Q: What does PBEsol (partly with r²SCAN force constants) + T-matrix and Boltzmann transport give for As on Hf's site in monoclinic HfO2 (P21/c) (charge +1, no free-carrier scattering, 1e20 defects/cm³, axes a < b < c) (remark: the same calculation in r2SCAN missed its lab check on dopants that give free carriers; the defect's scattering is probably a little low; the host's anharmonic force constants fit less well than usual)?
A: The κ_ph (∥ a, 300 K) is 11.2 W m-1 K-1, the phonon thermal conductivity in the b direction at room temperature is 12.6 W m-1 K-1 and the κ_ph (⊥ ab, T = 300 K) is 9.73 W m-1 K-1.

Q: What does r²SCAN + T-matrix and Boltzmann transport give for Br on As's site in zinc-blende InAs (F-43m) (charge +2, no free-carrier scattering) (remark: this method missed its lab check on dopants that give free carriers; the defect's scattering is probably a little low; the host's gap nearly or wholly closes in this functional)?
A: The lattice heat conductivity for 1 × 10¹⁷ defects per cubic centimetre at room temperature is 24.1 W m-1 K-1, the lattice thermal conductivity at room temperature for a defect concentration of 1 × 10¹⁸ cm⁻³ is 23.8 W m-1 K-1, the lattice thermal conductivity (LTC) with 1 × 10^19 defects/cm^3 at room temperature is 21.1 W m-1 K-1, the lattice contribution to the thermal conductivity at room temperature with 1 × 10²⁰ defects per cm³ is 12.7 W m-1 K-1 and the κ_L at room temperature with 1 × 10²¹ defects/cm³ is 5.51 W m-1 K-1.

Q: What does PBEsol (partly with r²SCAN force constants) + T-matrix and Boltzmann transport give for an In-for-C substitution (InC) in 3C-CSi (F4̄3m) (charge +1, 2 unpaired electrons, no free-carrier scattering, 1e20 defects/cm³) (remark: the same calculation in r2SCAN missed its lab check on dopants that give free carriers; the defect's scattering is probably a little low; leaves out scattering by the defect's spin or reorientation; may not be converged in the phonon mesh; rough, as its electronic state depends on the k-points)?
A: The lattice thermal conductivity at room temperature with defect scattering from force-constant changes only is 171 W m-1 K-1.

Q: What does PBEsol (partly with r²SCAN force constants) + T-matrix and Boltzmann transport give for Be on Ga's site in ZnInGaO4 (R3m) (ordered model, charge +1, no free-carrier scattering, 1e20 defects/cm³, averaged over directions) (remark: the same calculation in r2SCAN missed its lab check on dopants that give free carriers; the defect's scattering is probably a little low; the real, disordered material conducts heat much less well)?
A: The lattice thermal conductivity at room temperature with defect scattering from force-constant changes only is 17.2 W m-1 K-1.

Task: estimate the PBEsol (partly with r²SCAN force constants) + T-matrix and Boltzmann transport result for Pd on Zn's site in wurtzite ZnO (P63mc) (charge +1, 3 unpaired electrons, no free-carrier scattering, 1e20 defects/cm³) (remark: the same calculation in r2SCAN missed its lab check on dopants that give free carriers; the defect's scattering is probably a little low; leaves out scattering by the defect's spin or reorientation).
Answer: κ_L (⊥ c, 300 K) 29.0 W m-1 K-1 and c-axis lattice thermal conductivity κ_L at room temperature 32.6 W m-1 K-1